Calculated properties

When ordered GaP₀.₈As₀.₂ (space group No. 44) is calculated with RPBE, the mean electron effective mass is 0.09 electron masses.
We ran DFT-PBE on Br₂Cs₄FH (space group No. 65) and found that its mean electron effective mass is 0.76 electron masses.